First-principles data

According to r2SCAN+rVV10, a loss peak (mostly the N-C stretch of CH3 bonded to N) in the infrared difference spectrum (after less before, reacting groups only, field normal to the surface, 20 cm-1 line width) of the step O-Hf(NEtMe)(OH)2* + H2O → O-Hf(OH)3* + HNEtMe (earlier: Hf(NEtMe)4 binds at O-H and loses NEtMe as HNEtMe, then H2O replaces the grafted group's NEtMe with OH, releasing HNEtMe (twice)) on α-cristobalite SiO2(101) surface with 4.9 single silanol groups per nm² (lateral cell size 1.6 nm²) (remark: such values missed their lab check in r2SCAN+rVV10; the product may have lower forms) has a harmonic frequency ω of 990 cm-1.

At the r2SCAN+rVV10 level, the band of the Mo-O stretch of O bonded to Mo (one mode per cell) at the reacting site after the step N-H* + MoO2Cl2 → N-MoO2Cl* + HCl on monoclinic HfO2(001) after amination, bearing bridging NH2 at 3.8 nm⁻² and bridging OH at 3.8 nm⁻² (lateral cell size 1.1 nm²) (remark: such values missed their lab check in r2SCAN+rVV10; the product may have lower forms) shows a harmonic frequency ω of 1019 cm-1 and a harmonic vibrational frequency upon H-to-D isotopic substitution of 1017 cm-1.

According to r2SCAN+rVV10, the band of the antisymmetric Hf-N stretch of N bonded to two C and Hf (mixed with the N-C stretch of CH2 bonded to C and N; one mode per cell) at the reacting site after the step Ge-H* + Hf(NEtMe)4 → Ge-Hf(NEtMe)3* + HNEtMe on H-terminated Ge(100)-(2×1) (one H per dimer atom) (lateral cell size 1.3 nm²) (remark: the product may have lower forms) has a harmonic frequency ω of 517 cm-1 and a harmonic vibrational frequency upon H-to-D isotopic substitution of 465 cm-1.

At the rev-vdW-DF2 level, the band of the skeletal bend at N bonded to two C and Hf (mixed with the skeletal bend at Hf bonded to five N; 3 modes per cell) at the reacting site after the step N-H* + Hf(NEtMe)4 → N-Hf(NEtMe)3* + HNEtMe on Si(100)-(2×1):H,NH2 (one of each per dimer, NH2 at the same end of every dimer in a row) (lateral cell size 1.2 nm²) (remark: the product may have lower forms) shows a harmonic freq. (intensity-weighted avg.) of 416 cm-1.

At the r2SCAN+rVV10 level, the band of the O-H stretch of OH bonded to Ga and Mo (one mode per cell) at the reacting site before the step O-H* + O-MoO2Cl* → (O)2MoO2* + HCl (earlier: MoO2Cl2 binds at O-H and loses Cl as HCl) on amorphous InGaZnO4 surface model (OH coverage = 6.9 nm⁻²) (lateral cell size 1.2 nm²) (remark: such values missed their lab check in r2SCAN+rVV10; one small patch, and a learned potential made the glass) shows a harmonic frequency ω of 3806 cm-1, an anharmonic wavenumber estimated from a Morse potential of 3620 cm-1 and a harmonic vibrational frequency upon H-to-D isotopic substitution of 2771 cm-1.

According to r2SCAN, the Na_Ga defect in gallium(III) nitride (GaN) (charge -1, Cs but nearly C3v symmetry, local vibrational mode: the 2nd highest of 8, mostly of atoms other than the defect's Na) (remark: a nearby empty level may soften the modes too much; may lie within the host's longitudinal optical band) has a harmonic frequency ω of 758 cm-1.